Calculated properties

At the r2SCAN+rVV10 level, Cs₂K₂CdP₂ [R3̄m] shows a formation energy from the elements of -0.44 eV/atom.
According to r2SCAN+rVV10, TlInCl₂ [Pmma] has a CBM effective mass of 0.34 m0.
At the GLLB-SC level, cubic strontium dichloride shows a calculated offset of the lowest direct bandgap above the fundamental bandgap with the GLLB-SC functional of 0.20 eV.
At the r2SCAN+rVV10 level, PtPo2 [P-3m1] shows a crystallographic density D_x of 12.28 g/cm³, a crystal binding energy relative to isolated atoms of 3.96 eV/atom and a D(E_F) of 0.429 per eV per atom.
At the DFT-r2SCAN level, Ca3La2Ge3 [P63/mcm] shows an average volume per atom of 30.0 Å³ per atom.
According to DFT-r2SCAN, RbScS₂ [R3̄m] has a calculated smallest direct band-gap energy E_g,dir of 2.86 eV.
According to DFT-r2SCAN, CaYB₈ [Pmmm] has an average volume per atom of 10.7 Å³ per atom.
At the r2SCAN+rVV10 level, SO3 [P21/c] shows a magnetization M of 0.00 μB/atom.
At the DFT-r2SCAN level, Li3La3W2O12 [P1] shows an electronic contribution to the dielectric constant from r2SCAN of 4.36.
According to PBEsol, with HSE06's band energies, Pb₃TeI₃Cl [P3̄m1] (carriers: electrons) has a percentage of n-type resistivity due to acoustic-phonon scattering, rounded to the nearest 5% of 0.0 % and a HSE06 electron DOS effective mass of 0.28 m0.
At the r2SCAN+rVV10 level, RbKPt [P4/nmm] shows a formation energy from the elements of 0.04 eV/atom.
At the DFT-r2SCAN level, CsBeP [C2/m] shows a high-frequency dielectric constant ε_∞ of 5.17, a min ω_opt(Γ) of 37 1/cm and a highest zone-centre phonon wavenumber with the longitudinal-optical (LO) correction of 679 1/cm.